Simulation summary

DFT (PBE) predicts that the (001) face of Fe-Co-Ni compound Fe2CoNi (Cmcm, No. 63) (film 4.1 angstroms in thickness) has a work function Φ of 4.76 eV.
DFT (PBEsol) gives the (111) face of Mn3Ge (manganese germanide) (Pm-3m, No. 221) (film 6.2 angstroms in thickness) a work function Φ of 4.75 eV.